* amorphous form of InGaZnO$_{4}$, In atom (bonded to 5 O; to 6 O without the defect; 2.43 Å from the defect) at an O vacancy (charge +2; the missing O was bonded to 2 In, 1 Ga and 1 Zn; nearest metals Ga at 2.1 Å, In at 2.4 Å, Zn at 2.6 Å, In at 2.8 Å and Zn at 3.2 Å): r2SCAN meta-GGA (remark: such values missed their lab check, which had only other elements; a learned potential made the glass; includes a lasting rearrangement of the glass) ¹¹⁵In C_Q 237 MHz, quadrupolar asymmetry 0.60